Calculated properties

An O atom (bonded to 2 Ga and 2 Zn; to 2 Ga and 1 Zn without the defect; 3.80 Å from the defect) at interstitial H (charge +1; as a hydroxyl; nearest metals Zn at 2.3 Å, Zn at 2.6 Å, Zn at 2.6 Å, Zn at 2.7 Å and Ga at 2.8 Å) in amorphous InGaZnO4 was studied in LAK on r2SCAN geometries (remark: such values missed their lab check; a learned potential made the glass), where its quadrupole coupling C_Q of ¹⁷O equals 1.53 MHz.